Simulation summary

Within r2SCAN-L, β-AuTi3 is found to have a heat of formation of -0.31 eV/atom.

Within r2SCAN+rVV10, GeBiTe2Se [C2] (remark: doubtful: it includes the strain energy of another functional's geometry) is found to have a heat of formation of -0.24 eV/atom.

Within LDA, NbCaO3 [Imma, orthorhombic] (remark: doubtful: it includes the strain energy of another functional's geometry) is found to have a heat of formation of -3.14 eV/atom.

Within LDA, ZnNiSi [Pmmm, orthorhombic] is found to have an electronic density of states near the Fermi level (within about 0.2 eV) of 0.410 states/eV per atom and an avg. Fermi velocity vF of 6.588 10⁵ m/s.